{"formula": "K₂Ti₃O₇", "sg": "P2₁/m", "xc": "r²SCAN+U", "total magnetic moment per atom [μB/atom]": 0.00}
{"formula": "B2 TaW", "xc": "r2SCAN", "total magnetic moment per atom [μB/atom]": 0.00}
{"formula": "MgSi(BO₃)₂", "sg": "R3̄", "xc": "HSE06+D3", "total magnetic moment per atom [μB/atom]": 0.00}
{"formula": "Zr₂ReCN", "sg": "P4/nmm", "xc": "r2SCAN", "total magnetic moment per atom [μB/atom]": 0.00}
{"formula": "Mg2Rh3Si", "sg": "R-3m", "xc": "r2SCAN", "total magnetic moment per atom [μB/atom]": 0.00}
{"formula": "Mg₄InGa₃Sb₄Se₄", "sg": "P3m1", "xc": "r²SCAN+rVV10", "total magnetic moment per atom [μB/atom]": 0.00}
{"formula": "Mn₂NiAl₂B₂", "sg": "Cmmm", "xc": "r2SCAN", "total magnetic moment per atom [μB/atom]": 0.00}
{"formula": "low-pressure magnesium boronitride", "xc": "HSE06", "total magnetic moment per atom [μB/atom]": 0.00}
{"formula": "BaSr₃Ti₄O₁₂", "sg": "I4mm", "xc": "r2SCAN", "total magnetic moment per atom [μB/atom]": 0.00}
{"formula": "BiV2SbO8", "sg": "C2", "xc": "r2SCAN", "total magnetic moment per atom [μB/atom]": 0.00}
{"formula": "LaSc3C3", "sg": "R3c", "xc": "HSEsol", "total magnetic moment per atom [μB/atom]": 0.00}
{"formula": "TiRhBe₂", "sg": "Fm3̄m", "xc": "r2SCAN", "total magnetic moment per atom [μB/atom]": 0.00}
{"formula": "Ac₂BeO₄", "sg": "P2₁/c", "xc": "r2SCAN", "total magnetic moment per atom [μB/atom]": 0.00}
{"formula": "MoSiSe4", "sg": "P-3m1", "xc": "vdW-DF-cx", "total magnetic moment per atom [μB/atom]": 0.00}
{"formula": "LuFeCoSi2", "sg": "I-4m2", "xc": "r2SCAN", "total magnetic moment per atom [μB/atom]": 0.00}
{"formula": "Cs₃AuSi₄", "sg": "Pmmn", "xc": "HSE06", "total magnetic moment per atom [μB/atom]": 0.00}
{"formula": "Y₃AlO", "sg": "Pm3̄m", "xc": "r2SCAN", "total magnetic moment per atom [μB/atom]": 0.00}
{"formula": "Sr₃CaCo₄N₄", "sg": "Pmmm", "xc": "r2SCAN", "total magnetic moment per atom [μB/atom]": 0.00}
{"formula": "Sc₂SnS₅", "sg": "C2/m", "xc": "r2SCAN", "total magnetic moment per atom [μB/atom]": 0.00}
{"formula": "Sc₅HfN₅", "sg": "C2/m", "xc": "r2SCAN", "total magnetic moment per atom [μB/atom]": 0.00}
{"formula": "Sc₃B₃N", "sg": "P3̄m1", "xc": "r2SCAN", "total magnetic moment per atom [μB/atom]": 0.00}
{"formula": "CoAlO₃", "sg": "R3c", "xc": "r²SCAN+U", "total magnetic moment per atom [μB/atom]": 0.00}
{"formula": "Mg₄HfN₄", "sg": "R3̄m", "xc": "r2SCAN", "total magnetic moment per atom [μB/atom]": 0.00}
{"formula": "K₂SnSbCl", "sg": "P3m1", "xc": "r²SCAN+rVV10", "total magnetic moment per atom [μB/atom]": 0.00}
{"formula": "GaSiPN₄", "sg": "Cc", "xc": "r2SCAN", "total magnetic moment per atom [μB/atom]": 0.00}
{"formula": "Ba₂CaAgHf₃TaO₁₂", "sg": "P1", "xc": "r2SCAN", "total magnetic moment per atom [μB/atom]": 0.00}
{"formula": "ReP₃", "sg": "Pnma", "xc": "r2SCAN", "total magnetic moment per atom [μB/atom]": 0.00}
{"formula": "Ga₂Al₅", "sg": "C2/m", "xc": "r2SCAN", "total magnetic moment per atom [μB/atom]": 0.00}
{"formula": "senarmontite (antimony sesquioxide)", "xc": "r²SCAN+rVV10", "total magnetic moment per atom [μB/atom]": 0.00}
{"formula": "ScInTeSe", "sg": "R3m", "xc": "r2SCAN", "total magnetic moment per atom [μB/atom]": 0.00}
{"formula": "GaTaN₂", "sg": "P6₃/mmc", "xc": "HSE06", "total magnetic moment per atom [μB/atom]": 0.00}
{"formula": "SrMn(CO₃)₂", "sg": "R32", "xc": "r²SCAN+U", "total magnetic moment per atom [μB/atom]": 0.00}